Compound; Space group; System; Theory; Atomic volume [Å³/atom]
In2ScAlN4; #8; -1% uniaxial strain along [100]; r2SCAN meta-GGA; 14
Pt8In2Te; P4/mmm; -4.5% biaxial strain in the (001) plane; MACE-MPA-0 (machine-learned potential); 17
TaCoAl; #65; at 3 GPa; DFT (PBE); 14
In2TeS; Ama2; -; DFT-LDA; 27